r2SCAN+rVV10 gives a film with its surfaces parallel to the (010) planes of TiAl2 (approximately 12 Å thick, with Ir on the outermost Al sites) a density of states N(E) averaged over approximately E_F ± 0.2 eV of 0.697 states/eV per atom. GGA-PBE gives the (010) facet of nisbite (nickel diantimonide) (12.7 Å thin film) a density of states N(E) averaged over approximately E_F ± 0.2 eV of 0.551 states/eV per atom. r²SCAN gives the (001) facet of PtPd2 in I4/mmm, No. 139 (5.9 Å thin film) a density of states N(E) averaged over approximately E_F ± 0.2 eV of 2.042 states/eV per atom. PBE+D3(BJ) predicts that a 2D form of TiSnS4 in C2/m, No. 12 (3 monolayers) (remark: doubtful) has a density of states N(E) averaged over approximately E_F ± 0.2 eV of 0.157 states/eV per atom. GGA-PBE gives a (111) film of CoSi2 (about 9 Å thick) a density of states N(E) averaged over approximately E_F ± 0.2 eV of 0.694 states/eV per atom. r²SCAN gives NiSi2 in Fm-3m a density of states N(E) averaged over approximately E_F ± 0.2 eV of 0.273 states/eV per atom and a mean carrier speed at the Fermi energy of 6.767 10⁵ m/s. GGA-PBE gives the (11-20) facet of PdNi in R-3m, No. 166 (5.4 Å thin film) a density of states N(E) averaged over approximately E_F ± 0.2 eV of 1.762 states/eV per atom, a spin polarization P close to the Fermi level of -82.27 % and a highest spin moment of any atom of 0.944 Bohr magnetons. PBE+D3(BJ) predicts that the (11-20) surface of rhombohedral Bi in R-3m (11.3 Å film) (remark: doubtful) has a density of states N(E) averaged over approximately E_F ± 0.2 eV of 0.124 states/eV per atom. LDA predicts that the (001) facet of TiGeSi in C2/c, No. 15 (10.9 Å thin film) has a density of states N(E) averaged over approximately E_F ± 0.2 eV of 0.690 states/eV per atom. r2SCAN+rVV10 gives rock-salt zirconium mononitride a density of states N(E) averaged over approximately E_F ± 0.2 eV of 0.325 states/eV per atom and a mean carrier speed at the Fermi energy of 10.42 10⁵ m/s. GGA-PBEsol gives TiNbO4 in Cmmm a density of states N(E) averaged over approximately E_F ± 0.2 eV of 0.567 states/eV per atom. r²SCAN gives a film with its surfaces parallel to the (110) planes of ScRu (~9 Å thick) a density of states N(E) averaged over approximately E_F ± 0.2 eV of 0.807 states/eV per atom.